DFT results

When rhombohedral Hf$_{2}$B$_{2}$N (space group #166) is calculated with PBEsol, the magnetic moment is 0.00 μ_B/atom.

When monoclinic KFePtO$_{4}$ (space group #10) is calculated with r2SCAN+U, the magnetic moment is 0.00 μ_B/atom.